Calculated properties

crystal & case & functional & remark & result \\
\hline
amorphous Si₃N₄ with F and NH surface densities of 4.3 and 4.3 nm⁻², respectively & etch step (*N)2SiF2 + HF(g) → (*N)SiF3 + *NH (HF breaking the Si-N back bond; once the site has reacted with 1 HF), Si site with initial bond lengths Si-F 1.58, 1.58 Å and Si-N 1.72, 1.74 Å, breaking the 1.72 Å bond, 1.16 nm² cell & r²SCAN+rVV10 & its edge-sharing tetrahedra may be unusually reactive; one patch of a glass that a learned potential made; one site of one small amorphous model; the surface is metastable, as it has a lower form & dipole change Δμ per cell along the outward surface normal (adsorbed-product state minus starting surface) 0.13 e Å \\
OH-terminated SiO₂(101) (α-cristobalite, single silanols, 4.9 OH nm⁻²) & etch step (*O)3Sn(OH) + HF(g) + H2O(g) → (*O)3SnF + H2O(g) + H2O(g) (HF replacing OH, with H2O as the proton's relay; Sn in place of the reacting Si atom), 1.63 nm² surface cell & r²SCAN+rVV10 & - & Δμ_⊥ per cell (outward positive, post-step minus pre-step surface, any gas product gone) -0.02 e Å \\